First-principles data

a-InGaZnO$_{4}$ (low density, 4.75 g/cc), O atom (bonded to 1 Ga and 2 Zn at 1.84 to 2.00 Å), defect-free, melt-quenched sample 1 | r2SCAN with semicore states (remark: such values missed their lab check; a learned potential made the glass) | C_Q(¹⁷O) 5.47 MHz